Computed values

With PW6B95-D3(BJ)//ωB97X-D3(BJ), we obtain for the bimolecular gas-phase exchange InF3 + SnCl4 → InClF2 + SnCl3F (remark: not checked against measurements) a reaction enthalpy at 298 K of -30.2 kJ/mol.
With optB88-vdW//rev-vdW-DF2, we obtain for the transfer of one hydrogen atom from SiH$_{3}$N(CH$_{3}$)$_{2}$* to the surface, leaving SiH$_{2}$N(CH$_{3}$)$_{2}$*, on Cl-modified CoSi(100) (Co/Si-terminated, 8.5 preadsorbed Cl/nm²) (A = 1.17 nm²) (remark: the same calculation in rev-vdW-DF2 missed its lab check on clean surfaces' barriers; the surface itself rearranges; the layer rearranges into a higher form than its reference, and a lower one may exist; any barrier to entering the layer is left out) an energy of the transition state relative to the gas-phase reactant of 0.42 eV.
Calculations on rutile TiO2 with 2 In for Ti and 1 O vacancy in 16 formula units (lowest arrangement found, stress-free, space group P1) with r2SCAN+rVV10 (remark: not checked against measurements; the rutile cell can't hold a distortion that may lower it) yield a mean bond length of Ti of 1.935 Å, a shortest bond of Ti of 1.767 Å, an effective coordination number of Ti of 5.5, a largest displacement of Ti from its ideal site of 0.42 Å, a mean bond length of In of 2.136 Å and a shortest bond of In of 2.105 Å.
With r2SCAN+rVV10, we obtain for an antiparallel bilayer of GaSe-type AlTe with its upper layer shifted 5/6 of the cell's long diagonal from AbbA AccA stacking (sites lettered from the bottom, anions in capitals, AbbA BaaB is at 1/3) (remark: not checked against measurements) an energy relative to AbbA BaaB stacking of 48.01 meV per unit cell and an interlayer spacing between the facing atomic planes of 4.044 Å.
With HSE06, we obtain for a pair made of a substitutional P impurity at the Si site and a substitutional Al impurity at the Si site (P$_\text{Si}$–Al$_\text{Si}$) in sinoite (disilicon dinitride oxide) (charge +1, spin 1/2, about C1 symmetry, nucleus: O with 2 Si at 1.61 to 1.64 Å, 2.65 Å from the atom with the most spin) a net p spin on the atom (in its PAW sphere) of 0.022 electrons.
With r²SCAN, we obtain for an H atom (of a hydroxyl; nearest O at 0.971 and 2.17 Å; its O has Zn at 1.94 Å (which has 4 O), Zn at 2.08 Å (4 O)) at an O vacancy holding two H (charge +2; as one H on metal and a hydroxyl; the missing O was bonded to 4 In; nearest metals In at 2.2 Å, In at 2.2 Å, In at 2.5 Å, Zn at 3.0 Å and In at 3.1 Å) in amorphous In-Ga-Zn-O (In:Ga:Zn = 2:1:3) (remark: such values missed their lab check, which had only other elements; a learned potential made the glass; includes a lasting rearrangement of the glass) a quadrupole coupling C_Q of ²H of 0.282 MHz and a field-gradient asymmetry η of 0.04.
Calculations on the reaction Al(N(CH3)2)(acac)* → Al(N(CH3)2)* + acac* on Al-terminated NiAl(100) (acac: acetylacetonate) with r2SCAN+rVV10//rev-vdW-DF2 (remark: the same calculation in rev-vdW-DF2 missed its lab check) yield an activation barrier from the adsorbed reactant of 1.20 eV.
With DD-PBE0 on HSE06 geometries, we obtain for a pair made of a substitutional P impurity at the N site and a substitutional P impurity at the N site (P$_\text{N}$–P$_\text{N}$) in GaN (gallium(III) nitride) (charge +1, spin 1/2, about Cs symmetry, nucleus: Ga with 2 N at 1.87 Å and 2 P at 2.23 Å, 2.23 Å from the atom with the most spin) (remark: this charge is never the stable one; the isotropic part lacks core polarization) an isotropic ⁶⁹Ga hyperfine coupling a of -66.8 MHz and an axial ⁶⁹Ga hyperfine coupling b (A∥ = a + 2b) of 26.2 MHz.
With a mean-field microkinetic model on r2SCAN+rVV10//rev-vdW-DF2 (worse than guessing on published processes), we obtain for thermal ALD of HfSi on Si-terminated HfSi(210) (axes b < c < a) from Hf(CH3O)(MeCp)2(CH3), then Si2Cl6, then H2 (doses: 10 Pa for 2 s then 100 Pa for 10 s then 100 Pa for 10 s, with 5 s purges) (remark: this model missed its lab check; the model has no sink for the precursor's carbon, so any that stays limits growth; some by-products' volatility is assumed; no growth of HfSi, with solid SiC favoured; that may be false, as this functional puts deposition too far uphill; not yet steady) a net Hf growth per cycle (200 °C) of 0.00 atoms/nm² and a net Si growth per cycle (200 °C) of 0.00 atoms/nm².
With harmonic transition-state theory on r2SCAN+rVV10//rev-vdW-DF2, we obtain for SiBrN(CH$_{3}$)$_{2}$* decomposition to SiN(CH$_{3}$)$_{2}$* + Br* on the Si termination of C49-TiSi$_{2}$(021) in the a < c < b cell setting (remark: the same calculation in rev-vdW-DF2 missed its lab check on barriers) a log10 of the forward rate constant in s⁻¹ (200 °C) of 7.9, a log10 of the forward rate constant in s⁻¹ (300 °C) of 9.0, a log10 of the forward rate constant in s⁻¹ (400 °C) of 9.7 and a log10 of the backward rate constant in s⁻¹ (300 °C, per site at unit coverages) of 2.1.
With r2SCAN on HSE06 geometries, we obtain for a substitutional Mn impurity at the Si site (Mn$_\text{Si}$) in zincblende SiGe (an ordered alloy, charge -1, spin 2, about Cs symmetry, nucleus: Ge with 3 Si at 2.36 to 2.40 Å and 1 Mn at 2.47 Å, 2.47 Å from the atom with the most spin, mean of 2 alike) (remark: may be spin-contaminated) a net spin on the atom (in its Voronoi cell) of -0.029 electrons.
Calculations on interstitial C (C$_\text{i}$) in Au (gold) (space group Fm$\bar{3}$m, #225) (p(CH$_{4}$) = p(H$_{2}$) = 1 bar, assuming no compound formation) with PBEsol on rescaled r2SCAN geometries (remark: the same calculation in r2SCAN missed its lab check on heats of solution) yield a log10 of the solubility in C atoms per host atom (100 °C) of -62.2, a log10 of the solubility in C atoms per host atom (400 °C) of -32.0 and a log10 of the solubility in C atoms per host atom (800 °C) of -17.8.